{"formula": "a-InGaZnO4 obtained at a quenching rate of 270 K ps⁻¹", "case": "O atom (bonded to 1 In, 1 Ga and 2 Zn; 3.63 Å from the defect) at an O vacancy (charge 0; the missing O was bonded to 2 In and 1 Ga; nearest metals Ga at 1.1 Å, In at 2.0 Å, In at 3.0 Å, Zn at 3.2 Å and In at 3.6 Å)", "xc": "HSE06 on r2SCAN geometries", "remark": "such values missed their lab check; a learned potential made the glass; includes a lasting rearrangement of the glass; the sign means little, as η is near 1", "oxygen-17 quadrupolar coupling C_Q [MHz]": 2.97}